LAK on r2SCAN geometries run on low-density amorphous InGaZnO4 (5.24 g/cm³), In atom (neighbours O at 2.10, 2.10, 2.16 and 2.60 Å; nearest metal Zn at 2.91 Å; 2.24 Å from the defect) with the most spin in its sphere at an O vacancy (charge +1; the missing O was bonded to 1 In and 2 Zn; nearest metals Zn at 1.7 Å, In at 2.2 Å, Zn at 2.3 Å, Zn at 3.7 Å and In at 4.0 Å) (remark: not checked against measurements; a learned potential made the glass; the isotropic part lacks core polarization; this form is never the stable one in HSE06) finished: A_iso(¹¹⁵In) = 2903 MHz, weakest principal hyperfine coupling to the indium-115 nucleus = 2814 MHz, principal value of A(¹¹⁵In) with the second-largest magnitude = 2816 MHz, ¹¹⁵In hyperfine coupling tensor principal component (largest in magnitude) = 3080 MHz